{"formula": "Hf2SnV2Se10", "sg": "P-3m1", "xc": "PBEsol+SOC", "DOS near E_F (about ±0.4 eV) [states/eV per atom]": 0.428, "maximum local spin moment [μB]": 1.302, "largest single-atom μ_orb (magnitude) [μB]": 0.021}
{"formula": "MnTaMoIr", "sg": "P4/nmm", "xc": "DFT-PBEsol", "DOS near E_F (about ±0.4 eV) [states/eV per atom]": 0.818, "spin polarisation of the electronic states near the Fermi level [%]": 47.60, "maximum local spin moment [μB]": 2.840, "μ_orb of the most magnetic element [μB]": 0.067, "total-energy difference E − E(ordered F-43m) [meV per atom]": 16.61}
{"formula": "Co2Pt2Ni3", "sg": "C2/m", "case": "uniaxially strained by +0.8% along [010]", "xc": "DFT-HSE06", "remark": "doubtful: it relaxed to a cell whose proportions differ from the given one's by over 8%", "DOS near E_F (about ±0.2 eV) [states/eV per atom]": 0.289, "spin polarisation of the electronic states near the Fermi level [%]": -21.77, "maximum local spin moment [μB]": 2.352, "ΔE vs. the undeformed cell [meV per atom]": 0.260, "uniaxial stress (+ tensile, − compressive) [GPa]": 1.066}
{"formula": "K4CuP2", "sg": "R-3m", "xc": "DFT-PBEsol", "atomic volume [Å^3/atom]": 32.4}
{"formula": "SrAgGe3", "sg": "I4mm", "xc": "PET-OMAD-S (machine-learned potential)", "enthalpy of formation [eV atom⁻¹]": -0.35}
{"formula": "CoPd2", "sg": "Immm", "case": "(001) plane strained biaxially by +2.25%", "xc": "DFT (LDA)", "atomic volume [Å^3/atom]": 13.3}
{"formula": "Ti6CrCo5", "sg": "Cmmm", "xc": "MACE-MPA-0 (machine-learned potential)", "remark": "without LO-TO splitting", "top zone-centre optical mode [cm-1]": 327}
{"formula": "TiV3C3", "sg": "R3m", "case": "(0001) plane strained biaxially by -3%", "xc": "GFN1-xTB (tight binding)", "ΔE vs. the undeformed cell [meV per atom]": 14.13, "mean in-plane stress σ_∥ (positive = tensile) [GPa]": -9.679}
{"formula": "ZrW3", "sg": "Immm", "xc": "DFT-PBEsol", "atomic volume [Å^3/atom]": 16.8}
{"formula": "C2H12Ga2N2", "sg": "P21/c", "xc": "HSE06+D3(BJ)", "remark": "doubtful: it includes the strain energy of another functional's geometry", "enthalpy of formation [eV atom⁻¹]": -0.12}
{"formula": "Ru6AlSi", "sg": "P4/mmm", "xc": "DFT-r2SCAN", "enthalpy of formation [eV atom⁻¹]": 0.03}
{"formula": "CdMnS2", "sg": "R3m", "xc": "DFT-PBEsol", "remark": "not the ground state", "enthalpy of formation [eV atom⁻¹]": -0.50}